Calculated properties

Ce2P3N7 [C2/c] by r2SCAN → VBM offset between the two spin channels 2.14 eV, spin splitting between the conduction band edges 0.39 eV
orthorhombic Br4Tl2V [Pbam] by r2SCAN+U+rVV10 → VBM offset between the two spin channels 1.20 eV, spin splitting between the conduction band edges 0.08 eV
VO2 [Pca21] by r2SCAN+U → VBM offset between the two spin channels 1.50 eV, spin splitting between the conduction band edges 1.01 eV
cubic Ba2CrNpO6 [Fm-3m] by r2SCAN+U → VBM offset between the two spin channels 0.55 eV, spin splitting between the conduction band edges 0.72 eV
tetragonal F5KNbORb2 [I4mm] by r2SCAN → VBM offset between the two spin channels 4.52 eV, spin splitting between the conduction band edges 0.09 eV
monoclinic CrF5Mn [C2/c] by r2SCAN+U → VBM offset between the two spin channels 2.67 eV, spin splitting between the conduction band edges 1.26 eV
Al2AmS4 [Cccm] by r2SCAN → VBM offset between the two spin channels 2.71 eV, spin splitting between the conduction band edges 0.55 eV
orthorhombic Ce3CmV4O16 [C222] by r2SCAN+U → VBM offset between the two spin channels 3.04 eV, spin splitting between the conduction band edges 0.18 eV
monoclinic CrF6FeRb [C2] by r2SCAN+U → VBM offset between the two spin channels 1.44 eV, spin splitting between the conduction band edges 0.78 eV
triclinic Ni(NH2SO3)2·4H2O [P-1] by r2SCAN+U+rVV10 → VBM offset between the two spin channels 0.62 eV, spin splitting between the conduction band edges 0.76 eV
monoclinic B5CoLaO10 [P21/c] by r2SCAN+U → VBM offset between the two spin channels 0.18 eV, spin splitting between the conduction band edges 1.11 eV
Ca5Y7Al16Cr2Si2O48 [P1] by r2SCAN+U → VBM offset between the two spin channels 0.40 eV, spin splitting between the conduction band edges 1.32 eV
trigonal Cr3I7Te [P3m1] by r2SCAN+U+rVV10 → VBM offset between the two spin channels 0.12 eV, spin splitting between the conduction band edges 1.72 eV
orthorhombic AmLa3O7 [Cmcm] by r2SCAN → VBM offset between the two spin channels 0.53 eV, spin splitting between the conduction band edges 1.78 eV
rhombohedral F6Na2PuRb [R3] by r2SCAN+U → VBM offset between the two spin channels 4.03 eV, spin splitting between the conduction band edges 0.82 eV
NiMn3Cr8S16 [R3m] by r2SCAN → VBM offset between the two spin channels 0.42 eV, spin splitting between the conduction band edges 0.78 eV
trigonal CoINaO6 [P312] by r2SCAN → VBM offset between the two spin channels 0.26 eV, spin splitting between the conduction band edges 0.91 eV
orthorhombic NpRaS3 [Pnma] by r2SCAN+rVV10 → VBM offset between the two spin channels 0.77 eV, spin splitting between the conduction band edges 0.97 eV
monoclinic Cr2GaNa3Se6 [C2/m] by r2SCAN → VBM offset between the two spin channels 0.08 eV, spin splitting between the conduction band edges 0.16 eV
CsDyMnCl6 [P312] by r2SCAN+U+rVV10 → VBM offset between the two spin channels 1.05 eV, spin splitting between the conduction band edges 0.06 eV
Ce(H2PO2)3·H2O [P-1] by r2SCAN+rVV10 → VBM offset between the two spin channels 3.48 eV, spin splitting between the conduction band edges 0.85 eV
rhombohedral O6Ra2ReSr [R-3] by r2SCAN → VBM offset between the two spin channels 2.65 eV, spin splitting between the conduction band edges 0.04 eV
monoclinic F12Mo3Rb2Tl [C2/m] by r2SCAN+U → VBM offset between the two spin channels 0.21 eV, spin splitting between the conduction band edges 0.01 eV
orthorhombic Ag2Cl6HMn [Pnnm] by r2SCAN+U → VBM offset between the two spin channels 0.10 eV, spin splitting between the conduction band edges 2.55 eV
monoclinic Br4FeMg [C2/m] by r2SCAN+U+rVV10 → VBM offset between the two spin channels 0.04 eV, spin splitting between the conduction band edges 1.77 eV
RbBiMnCl6 [P-31c] by r2SCAN+U+rVV10 → VBM offset between the two spin channels 0.37 eV, spin splitting between the conduction band edges 0.07 eV
monoclinic Co2O6PaRb3 [C2/m] by r2SCAN+U → VBM offset between the two spin channels 0.20 eV, spin splitting between the conduction band edges 0.07 eV
tetragonal BaF8Na2Np [I-4m2] by r2SCAN+U → VBM offset between the two spin channels 1.91 eV, spin splitting between the conduction band edges 1.00 eV
Ba2Cu7(AsO4)6 [P-1] by r2SCAN+U → VBM offset between the two spin channels 0.08 eV, spin splitting between the conduction band edges 0.01 eV
monoclinic Cl4FNp2O2 [C2/m] by r2SCAN+U → VBM offset between the two spin channels 0.25 eV, spin splitting between the conduction band edges 0.90 eV
orthorhombic Br4Cl2Cs2V [Fmmm] by r2SCAN+U+rVV10 → VBM offset between the two spin channels 0.00 eV, spin splitting between the conduction band edges 0.89 eV
orthorhombic vanadium(III) oxyfluoride [Pmn21] by r2SCAN+U → VBM offset between the two spin channels 2.51 eV, spin splitting between the conduction band edges 1.46 eV